With r²SCAN+rVV10, we obtain for the (5 1 1̄) surface of Ga₁₅Ge₄PtSb₈Te₄ in Cm a surface energy σ of 0.72 J m⁻².